Calculated properties

Tl2PtBr5F in I4mm, no. 107 by DFT (PBEsol) → lowest optical phonon at the zone centre (negative if imaginary) -32.20 cm⁻¹